Calculated properties

Within PBEsol, TaCrP (tantalum chromium phosphide) [P-62m, no. 189] is found to have a density of states within about 0.4 eV of the Fermi level of 0.718 states/eV per atom, a spin polarisation near the Fermi level of 9.47 %, a shear modulus (Hill average) of 124.0 GPa, a Young's modulus (Hill average) of 321.7 GPa, an elastic constant C11 of 421.9 GPa and an elastic constant C12 of 165.1 GPa.
IrO2 [P42/mnm] was studied in r2SCAN, where its lattice constant a equals 4.508 Å and its lattice constant c equals 3.177 Å. In experiments on IrO2 (P42/mnm), a = 4.49, c = 3.14 Å (rutile).
Ta3W5 intermetallic [Im-3m, no. 229] was studied in r2SCAN, where its lattice constant a equals 6.418 Å.
A two-dimensional crystal of Zr2TaSe6 (zirconium tantalum selenide) was studied in HSE06, where its density of states within about 0.4 eV of the Fermi level equals 0.328 states/eV per atom.
A neutral tungsten monovacancy (site 2 of 2) in W2TiMoTe8 (tungsten titanium molybdenum telluride) [P3m1, no. 156] (36 atoms per supercell, pure elements as reference) was studied in HSE06 (remark: doubtful: it includes the strain energy of another functional's geometry), where its formation energy equals 3.8 eV.
Within r²SCAN+rVV10, As substituting for S (site 2 of 3) in In6TeS3Se2 [P3m1] (1 in 9) is found to have a theoretical widest gap near the Fermi level of 0.557 eV and a theoretical gap between filled and empty levels of 0.000 eV.
Within PET-OMat-S (machine-learned potential), the (010) surface plane of Cu3O2F2 [P21/c, no. 14] (6.0-Å-thick slab) is found to have a surface energy of 0.7 J/m².
Pd4AgO8 (palladium silver oxide) [C2/m, no. 12] was studied in PBEsol, where its volume equals 14 Å³ per atom.
Within PBEsol, the (110) surface plane of V2Pt3Zn intermetallic [P4/mmm, no. 123] (5.8-Å-thick slab) is found to have a density of states within about 0.2 eV of the Fermi level of 0.864 states/eV per atom.
Within PBEsol, Au5Cu6Zn intermetallic [Immm, no. 71] is found to have a density of states within about 0.4 eV of the Fermi level of 0.298 states/eV per atom.
A neutral selenium monovacancy in Sc4Sb3Se [Pmm2, no. 25] (32 atoms per supercell, pure elements as reference) was studied in MACE-MPA-0 (machine-learned potential), where its formation energy equals 4.5 eV.
Molybdenum substituting for cobalt in Ta2Co intermetallic [I4/mcm, no. 140] (sublattice concentration 1/8) was studied in PBEsol, where its substitution energy equals 2.2 eV.